Computed values

- clean Si(001)-2×1 with rebonded SB steps, reaction SnH4(g) → SnH3* + H* (dissociative adsorption) at two neighbouring rebonded atoms at a step's foot (bare Si and bare Si), 4.73 nm² cell: r²SCAN+rVV10 (remark: a structure isn't fully relaxed; the steps were kept buckled, though a level form with spins is lower in some methods) r(Sn-Si), bond formed, in the product geometry 2.57 Å, r(H-Si), bond formed, in the product geometry 1.49 Å